Simulation summary

With harmonic transition-state theory on r2SCAN+rVV10//rev-vdW-DF2, we obtain for *W(C<sub>2</sub>H<sub>5</sub>)F<sub>5</sub> → *W(C<sub>2</sub>H<sub>4</sub>)F<sub>5</sub> + *H over W(110) (remark: the same calculation in rev-vdW-DF2 missed its lab check on barriers; a bond is so stretched that an adsorbate may be little more than its pieces; only an estimate, as no saddle converged; a reactant or product has no intact minimum) a log10 of the site-normalized backward rate constant in s⁻¹ at unit coverages, 300 °C of -0.3.